DFT results

DFT (r2SCAN) run on K2PdS2 (Cmc21), (010) surface, 17.2 Å film finished: surface energy = 0.58 J/m2
HISS run on F6 Re1 Zn1 (R-3), (11-20)-oriented surface, d_slab = 12.9 Å finished: maximum spin magnetic moment on a single atom = 1.851 Bohr magnetons
BEEF-vdW run on In2 Mg5 Sr1 (Immm), Ge dopant on an In site (Ge_In), 1 in every 6 substituted finished: N(E) within ~0.4 eV of E_F = 0.389 states/eV per atom
rVV10 run on Hg1 Te6 Zn5 (P3m1), neutral Zn self-interstitial (Zn_i), 36-atom supercell, elemental reference states (remark: doubtful: it includes the strain energy of another functional's geometry) finished: formation energy E_f = 0.92 eV
DFT (r2SCAN) run on F1 H1 Mg1 O1 (Pnma), Se dopant on an O site (Se_O), 1 in every 8 substituted finished: a = 10.21 Å, length of lattice vector b = 3.116 Å, unit cell dimension c = 4.926 Å, mean dopant–nearest-neighbour distance = 1.440 Å, change in average atomic volume = 10.52 %
WC run on AgZnCdTlS4 (I-4) (remark: doubtful: it includes the strain energy of another functional's geometry) finished: mixing energy relative to AgCd2TlS4 and AgZn2TlS4 in the I-42m structure = -2.325 meV atom⁻¹
MACE-MPA-0 (machine-learned potential) run on Hf2TaZr3GaBi2 (Amm2) finished: cell volume per atom = 21.8 Å³ per atom
hybrid DFT (HSE06) run on Hg1 S1 Se2 Zn2 (I-4m2), (100)-oriented surface, d_slab = 6.0 Å finished: EA = 3.88 eV
DFT (r2SCAN) run on wolframite-type ScNbO4 (P2/c), P dopant on an O site (P_O) (next to 1 Nb and 2 Sc), 1 in every 16 substituted finished: computed energy gap between occupied and unoccupied states = 0.788 eV
MACE-MPA-0 (machine-learned potential) run on Hg1 Mg1 Se2 (P21/m), Cd dopant on a Hg site (Cd_Hg), 1 in every 8 substituted (remark: doubtful) finished: substitution energy = -0.62 eV
AM05+U run on Ag3 Se4 V1 (P-43m) finished: harmonic average of the effective mass of holes over crystal directions = 0.595 m_0
r2SCAN+D3(BJ) run on PtTe (R-3m) finished: N(E) within ~0.4 eV of E_F = 0.442 states/eV per atom
r2SCAN+SOC run on Cu3 Hf1 Zr1 (Cmcm), (010)-oriented surface, d_slab = 12.6 Å finished: N(E) within ~0.2 eV of E_F = 0.521 states/eV per atom
r2SCAN+D3(BJ) run on HfZrSn2Se8 (P-3m1), As substituting for Se (site 2 of 4), 1 in 24 (remark: doubtful: the moment doesn't fit the electron count, so bands are partly filled on this k-mesh) finished: net spin magnetic moment per cell = 0.758 Bohr magnetons, maximum spin magnetic moment on a single atom = 0.142 Bohr magnetons
hybrid DFT (HSE06) run on TiNbZn2 (P4/mmm), neutral H interstitial, 32-atom cell, from the pure elements (remark: doubtful: it includes the strain energy of another functional's geometry) finished: formation energy E_f = -0.46 eV
hybrid DFT (HSE06) run on famatinite Cu3SbS4, Ta dopant on a Cu site (Ta_Cu) (site 1 of 2), 1 in every 12 substituted finished: N(E) within ~0.4 eV of E_F = 0.114 states/eV per atom
hybrid DFT (HSE06) run on V5Mo4 (I4/mmm), neutral Mo-on-V antisite (next to 4 Mo and 4 V), 27-atom cell, Mo-rich (remark: doubtful: it includes the strain energy of another functional's geometry) finished: formation energy E_f = -0.48 eV
WC run on Cd1 Cs1 F6 Li1 Rb1 (F-43m) (remark: doubtful: it includes the strain energy of another functional's geometry) finished: mixing energy relative to Rb2LiCdF6 and Cs2LiCdF6 in the Fm-3m structure = 3.149 meV atom⁻¹
DFT (r2SCAN) run on Ge9 Si5 (Cm), neutral Si self-interstitial (Si_i), 42-atom host supercell finished: computed maximum bandgap in the neighbourhood of the Fermi energy = 0.665 eV, computed energy gap between occupied and unoccupied states = 0.000 eV
hybrid DFT (HSE06) run on Zr2SiGeO8 (I-4m2) finished: density = 5.034 g cm⁻³, average nearest-neighbour interatomic distance = 1.755 Å, a = 6.662 Å, unit cell dimension c = 6.111 Å, average distance from Zr to its 8 nearest neighbors = 2.207 Å
r2SCAN-L run on Al2 Hf1 Pd3 (P-3m1), Au dopant on a Pd site (Au_Pd) (next to 7 Al, 1 Hf and 6 Pd), 1 in every 18 substituted finished: N(E) within ~0.4 eV of E_F = 0.457 states/eV per atom
hybrid DFT (HSE06) run on Nb2 Pd1 S2 Se4 (C2/m) finished: N(E) within ~0.4 eV of E_F = 0.125 states/eV per atom
MACE-MPA-0 (machine-learned potential) run on Al3 Fe2 (I4/mmm), (001)-oriented surface, d_slab = 7.1 Å finished: surface energy = 1.11 J/m2
hybrid DFT (HSE06) run on Fe1 Hf4 (I4/m), (100)-oriented surface, d_slab = 3.8 Å (remark: doubtful) finished: electron work function = 3.76 eV